Crystal; Case; Theory; Remark; Result
the reaction CH3OH* → CH3O* + H* on Mo(110) precovered with 5.3 Cl per nm²; 1.12 nm² cell; rev-vdW-DF2; "this method missed its lab check on clean surfaces' barriers; the layer rearranges into a higher form than its reference, and a lower one may exist; any barrier to entering the layer is left out"; energy of the transition state relative to the gas-phase reactant -0.19 eV
reaction Ni(Me-amd)2* → Ni(CH3NC(CH3)NCH2)(Me-amd)* + H* on Al/Ni-terminated NiAl(110) precovered with 21.9 Ni per nm²; 1.64 nm² cell, Me-amd: N,N'-dimethylacetamidinate; rev-vdW-DF2; "this method missed its lab check on clean surfaces' barriers; the program warned about an electronic state"; energy of the transition state relative to the gas-phase reactant -3.27 eV
the reaction Si2H6* → 2 SiH3* on Si-terminated TaSi2(10-12) precovered with 9.2 Cl per nm²; 1.53 nm² cell; rev-vdW-DF2; "this method missed its lab check on clean surfaces' barriers; the layer has a lower arrangement that the search missed; the surface itself rearranges; counts from the reactant's rearranged layer; the top may be too high, as its layer is in a higher form than the reactant's; may include a further rebuilding of the surface; the layer is metastable; only an estimate, as no saddle converged"; energy of the transition state relative to the gas-phase reactant 2.45 eV
reaction Ru(cymene)(tmm)* → Ru(cymene)* + tmm* on Ru(0001) precovered with 7.5 O per nm²; 1.59 nm² cell, cymene: p-cymene, tmm: trimethylenemethane; optB88-vdW//rev-vdW-DF2; "the same calculation in rev-vdW-DF2 missed its lab check on clean surfaces' barriers; any barrier to entering the layer is left out; only an estimate, as no saddle converged"; energy of the transition state relative to the gas-phase reactant -1.52 eV
elementary reaction Ti(CH3)Cl3* → Ti(CH2)Cl3* + H* on the Si-terminated (111) surface of C54-phase TiSi2 at a preadsorbed Ti coverage of 17.6 nm⁻²; simulation cell of 1.36 nm² in the surface plane; RPBE//rev-vdW-DF2; the program warned about an electronic state; energy of the transition state relative to the gas-phase reactant -3.21 eV
the reaction Ir(acac)3* → Ir(acac)2* + acac* on Ir(211) precovered with 1.1 acac per nm²; 1.82 nm² cell, acac: acetylacetonate; rev-vdW-DF2; "this method missed its lab check on clean surfaces' barriers; any barrier to entering the layer is left out; DFT didn't follow the whole path"; energy of the transition state relative to the gas-phase reactant -1.42 eV
the reaction HI* → H* + I* on Rh(111) precovered with 2.5 Me-amd per nm²; 1.57 nm² cell, Me-amd: N,N'-dimethylacetamidinate; RPBE//rev-vdW-DF2; "any barrier to entering the layer is left out; the saddle is mainly another motion than the bond's breaking"; energy of the transition state relative to the gas-phase reactant 0.35 eV
cleavage of Si3H8* into SiH3SiH2SiH2* + H* on a tetragonal WSi2(112) slab terminated by Si and pre-covered by 9.6 CO per nm²; simulation cell of 1.24 nm² in the surface plane; r2SCAN+rVV10//rev-vdW-DF2; "the same calculation in rev-vdW-DF2 missed its lab check on clean surfaces' barriers; the layer has a lower arrangement that the search missed; the surface itself rearranges; counts from the reactant's rearranged layer; the top may be too high, as its layer is in a higher form than the reactant's; the search may have missed a lower arrangement of the layer; may include a further rebuilding of the surface; the layer is metastable; only an estimate, as no saddle converged; the top lies below the separated reactants or products"; energy of the transition state relative to the gas-phase reactant 0.81 eV
CF3CHCHC(CF3)O* → CF3CCHC(CF3)O* + H* step on the (101) face of Al/Cu-terminated θ-CuAl2; -; r2SCAN+rVV10//rev-vdW-DF2; the same calculation in rev-vdW-DF2 missed its lab check; energy of the transition state relative to the gas-phase reactant -1.10 eV
elementary step SiH2Cl2* → SiH2Cl* + Cl* on the F-precovered (5.1 per nm²) Si-terminated IrSi(011) surface, axes b < a < c; simulation cell of 1.57 nm² in the surface plane; RPBE//rev-vdW-DF2; "any barrier to entering the layer is left out; only an estimate, as no saddle converged"; energy of the transition state relative to the gas-phase reactant 1.28 eV
reaction AlH3(N(CH3)3)* → AlH3* + N(CH3)3* on Al-terminated RuAl(100) precovered with 1.9 PF3 per nm²; simulation cell of 1.07 nm² in the surface plane; optB88-vdW//rev-vdW-DF2; "the same calculation in rev-vdW-DF2 missed its lab check on clean surfaces' barriers; only an estimate, as no saddle converged; a reactant or product has no intact minimum"; "energy of the transition state relative to the gas-phase reactant -1.24 eV; energy of the transition state less that on the clean surface, both relative to the gas 0.09 eV"
the reaction Si2H6* → SiH3SiH2* + H* on Ni/Si-terminated NiSi(111) precovered with 1.9 (EtCp) per nm²; 1.54 nm² cell; r2SCAN+rVV10//rev-vdW-DF2; "the same calculation in rev-vdW-DF2 missed its lab check on clean surfaces' barriers; any barrier to entering the layer is left out; the top lies below the separated reactants or products"; energy of the transition state relative to the gas-phase reactant -0.51 eV
cleavage of Si2Cl6* into SiCl2SiCl3* + Cl* on a NiSi2(111) slab terminated by Si and pre-covered by 5.2 CH2CHCH2 per nm²; simulation cell of 1.15 nm² in the surface plane; RPBE//rev-vdW-DF2; "the layer has a lower arrangement that the search missed; the surface itself rearranges; the search may have missed a lower arrangement of the layer; the barrier may be too low, as DFT didn't follow the whole path"; energy of the transition state relative to the gas-phase reactant 3.69 eV
dissociation of adsorbed Al(CH3)2Cl into adsorbed Al(CH3)2 and Cl on the I-covered, Al-terminated Al3Ta(110) surface (5.7 I nm⁻²); simulation cell of 1.4 nm² in the surface plane; rev-vdW-DF2; "this method missed its lab check on clean surfaces' barriers; the layer rearranges into a higher form than its reference, and a lower one may exist; any barrier to entering the layer is left out"; energy of the transition state relative to the gas-phase reactant -0.38 eV
elementary step SiHCl3(ads) → SiHCl2(ads) + Cl(ads) on CO-precovered (5.7 nm⁻²) δ-Ni2Si(100) with Ni termination, indexed in the b < a < c setting; simulation cell of 1.05 nm² in the surface plane; r2SCAN+rVV10//rev-vdW-DF2; "the same calculation in rev-vdW-DF2 missed its lab check on clean surfaces' barriers; the saddle has no imaginary mode on a rigid slab; the layer rearranges into a higher form than its reference, and a lower one may exist; the barrier may be too low, as DFT didn't follow the whole path"; "energy of the transition state relative to the gas-phase reactant -0.32 eV; energy of the transition state less that on the clean surface, both relative to the gas 1.21 eV"
the reaction SiH3N(CH3)2* → N(CH3)2* + SiH3* on Si-terminated tetragonal MoSi2(112) precovered with 3.6 (Cp) per nm²; 1.65 nm² cell; RPBE//rev-vdW-DF2; "the layer rearranges into a higher form than its reference, and a lower one may exist; the search may have missed a lower arrangement of the layer"; energy of the transition state relative to the gas-phase reactant 2.89 eV
the reaction SiH2I2* → SiHI2* + H* on Si-terminated Mo3Si(110) precovered with 17.0 O per nm²; 1.35 nm² cell; RPBE//rev-vdW-DF2; "the layer has a lower arrangement that the search missed; the barrier may be too high, as the path starts above the reactants' lowest state; the saddle has no imaginary mode on a rigid slab; the surface itself rearranges; counts from the reactant's rearranged layer; the top may be too high, as its layer is in a higher form than the reactant's; the search may have missed a lower arrangement of the layer; may include a further rebuilding of the surface; any barrier to entering the layer is left out; the saddle is mainly another motion than the bond's breaking"; energy of the transition state relative to the gas-phase reactant 1.15 eV